hybrid DFT (HSE06) predicts that InGa$_{6}$P$_{4}$Sb$_{3}$ [Cm] has a calculated electronic band gap of 0.74 eV.
hybrid DFT (HSE06) predicts that an YTlGeBr$_{6}$(11$\bar{2}$0) slab [P312] (7.2 Å thick film) has a calculated electronic band gap of 4.42 eV.
PBEsol+DMFT predicts that a ScHfCoZn(110) slab [P4mm] (9.0 Å thick film) has a calculated electronic band gap of 0.00 eV.
DFT (PBEsol) predicts that a Pd$_{4}$Au$_{3}$Sn(100) slab [I4/mmm] (4.2 Å thick film) has a calculated electronic band gap of 0.00 eV.
HISS gives the (010) surface of Na4GaI5 [C2/m] (9.1 Å film) a calculated electronic band gap of 4.03 eV.
PBEsol+DMFT predicts that Fe$_{2}$Se$_{3}$ [R$\bar{3}$c] has a calculated electronic band gap of 0.00 eV.
hybrid DFT (HSE06) gives the (101) surface of Ti5Rh4Pt [P4/mmm] (5.7 Å film) a calculated electronic band gap of 0.00 eV.
evGW@r²SCAN predicts that CaSc2O4 [Cmcm] has a calculated electronic band gap of 5.91 eV.
DFT (r2SCAN) gives NaInAs [P-1] a calculated electronic band gap of 0.52 eV.
DFT (r2SCAN) predicts that Li$_{4}$Ge$_{2}$S$_{3}$O$_{3}$ [P1] has a calculated electronic band gap of 0.55 eV.
hybrid DFT (HSE06) predicts that a Ca$_{3}$Ag$_{2}$(100) slab [P4/mbm] (8.0 Å thick film) has a calculated electronic band gap of 0.00 eV.
DFT (LDA) gives ordered MgTe$_{0.75}$Se$_{0.25}$ [Pm$\bar{3}$m] a calculated electronic band gap of 0.33 eV.
HISS predicts that MgRh2Bi4 [R-3m] has a calculated electronic band gap of 0.00 eV.
DFT (PBEsol) predicts that Y$_{3}$Sc$_{2}$InN$_{6}$ [Cmmm] has a calculated electronic band gap of 0.35 eV.
vdW-DF-cx predicts that SrAc$_{2}$S$_{2}$H$_{4}$ [I4/mmm] has a calculated electronic band gap of 1.32 eV.
HSEsol predicts that the (100) surface of ScHfTaO6 [P42nm] (9.6 Å film) has a calculated electronic band gap of 5.26 eV.